Calculated properties

C8H9IN2O3 in P-1 | HSE06+D3 | D$_{calc}$ 1.977 g/cm3 | ⟨d$_{NN}$⟩ 1.161 angstrom | cell length a 7.868 angstrom | lattice constant b 8.751 angstrom | lattice parameter c 9.271 angstrom | d$_{avg}$ (I site to first-shell neighbours) 2.061 angstrom
LiNbPtZn in F$\bar{4}$3m, #216 | GGA-PBEsol (remark: without LO-TO splitting) | maximum zone-center phonon frequency (no LO-TO splitting) 415 cm⁻¹
C$_2$H$_4$S$_2$ in Pna2$_1$, #33, shear strain of +2.25% between the [010] and [100] directions | HSE06+BSE | ground-state direct-exciton binding energy 2.527 eV
YBO$_2$Se in Cmc2$_1$, #36, -1.2% uniaxial strain parallel to [010] | HSE | longest O–neighbour distance in the first coordination sphere 1.389 angstrom | average strain perpendicular to the loading direction 0.186 %
MoSn$_2$ in Fddd, #70 | DFT-LDA (remark: doubtful: it includes the strain energy of another functional's geometry) | ΔH$_f$ -0.05 eV atom⁻¹
ScAlPAs in I41md | GGA-PBEsol | mean atomic volume 18.3 Å^3/atom
Zn2Cd4Se3Te3 in Cm | r²SCAN | electron effective mass 0.10 m_e
Ga$_4$TaNb$_3$O$_{16}$ in C2, #5, -2.4% uniaxial strain parallel to [001] | r²SCAN | electron effective mass 1.32 m_e
EuHg in Pm$\bar{3}$m, #221, starting prototype: CsCl | HSE (remark: doubtful: it includes the strain energy of another functional's geometry) | ΔH$_f$ -0.53 eV atom⁻¹
In$_2$Al$_4$N$_3$Sb$_3$ in Cm, #8 | r²SCAN | ΔH$_f$ -0.44 eV atom⁻¹
AuCuIn$_2$Pb$_4$ in P3m1, #156 | PET-MAD-S 1.6 (machine-learned potential) | mean atomic volume 26.9 Å^3/atom
Cr$_4$MoN$_3$ in P6$_3$/mmc, #194 | GGA-PBEsol | magnetic moment 0.00 μB/atom
Cd$_3$ZnS$_3$Te in P3m1, #156 | GGA-PBEsol | ΔH$_f$ -0.53 eV atom⁻¹
Mg$_2$TaN$_3$ in C2/c, #15, uniaxial strain ∥ [010]: +1.5%, transverse dimensions constant | r²SCAN | computed lowest direct bandgap 2.729 eV
HgPbSTe in R3m | SevenNet-0 (machine-learned potential) | frequency of the lowest Γ-point optical mode (negative values denote imaginary frequencies) 12.88 cm⁻¹
Ag$_2$Se (silver selenide) in P$\bar{3}$m1, #164 | LDA (VWN) | electronic DOS in a window of about ±0.2 eV centered on the Fermi energy 0.295 states/eV per atom
Cu2VTe3Se in Cm | r2SCAN+D3(BJ) | reflectivity R(λ = 589 nm) 35.46 % | real part of the complex refractive index at 589 nm 3.017 | optical extinction coefficient at a wavelength of 589 nm 1.601 | real part of the complex refractive index at 193 nm 2.037 | optical extinction coefficient at a wavelength of 193 nm 1.395
CrNiF$_6$ in R$\bar{3}$, #148, -2% (0001) biaxial strain | GGA-PBEsol | maximum local spin moment 1.773 μ_B | E(ε) − E(0) 1.625 meV/atom | half-trace of the in-plane stress tensor (compression negative) -1.198 GPa
B2Fe3U in P6/mmm, hexagonal, +4.5% biaxial strain in the (0001) plane | CHGNet 0.3.0 (machine-learned potential) | frequency of the lowest Γ-point optical mode (negative values denote imaginary frequencies) -58.88 cm⁻¹
Mo$_4$SiC$_2$P in P$\bar{6}$m2, #187 | PBEsol+DMFT | largest screened d-shell local moment in the paramagnetic phase 0.123 μ_B | maximum short-time (τ = 0) d-shell moment 1.748 μ_B | ratio of the quasiparticle effective mass to the band mass 1.113
Rh$_4$Ru$_5$ in I4/mmm, #139 | PET-OMat-S (machine-learned potential) | mean atomic volume 13.9 Å^3/atom
MgHg$_2$Zn$_3$Te$_6$ in Pmm2, #25, external pressure of 3 GPa | GLLB-SC | hole effective mass m$_h$* harmonically averaged over directions 0.225 m_e
CCl$_2$F$_2$ (dichlorodifluoromethane) in Fdd2, #43, external pressure of 1 GPa | rev-vdW-DF2 | mean atomic volume 17.9 Å^3/atom
Cr$_3$HfCN$_3$ in P4/mmm, #123 | rVV10 | electronic DOS in a window of about ±0.2 eV centered on the Fermi energy 0.434 states/eV per atom | spin polarization near the Fermi level 45.63 % | maximum local spin moment 2.526 μ_B
Pd5Co2Sn in I4/mmm | MACE-MPA-0 (machine-learned potential) | elastic constant C$_{44}$ 69.91 GPa | Poisson's ratio (Voigt–Reuss–Hill average) 0.338 | polycrystalline longitudinal elastic wave velocity v$_l$ 4.644 km/s | speed of sound (shear waves, polycrystal) 2.297 km/s | θ$_D$ from the mean sound velocity 311.0 K
Y$_3$Sc$_3$Al$_2$N$_8$ in R3m, #160 | GGA-PBEsol | ΔH$_f$ -1.66 eV atom⁻¹
BaPdAuGa in R3m, #160, same cell size and shape as BaPdCuGa | r²SCAN | θ$_D$ from the mean sound velocity 192.5 K
LaY$_4$Cd$_5$ in P4/mmm, #123 | GGA-PBEsol | ΔH$_f$ -0.36 eV atom⁻¹
Ta2MnPd9 in I4/mmm, +1.2% uniaxial strain along [100] | GGA-PBEsol (remark: not the ground state) | magnetic moment 0.41 μB/atom
U$_4$Te$_3$O$_4$ in I4/mmm, #139, +4.5% uniaxial strain parallel to [001] | optPBE-vdW (remark: doubtful) | computed band gap 0.00 eV
PdS (palladium sulfide) in P6$_3$/mmc, #194 | DFT-LDA | electronic DOS in a window of about ±0.2 eV centered on the Fermi energy 0.487 states/eV per atom
C$_4$H$_{10}$N$_4$S$_2$ in P$\bar{1}$, #2, external pressure of 4 GPa | CAM-B3LYP | computed lowest direct bandgap 7.725 eV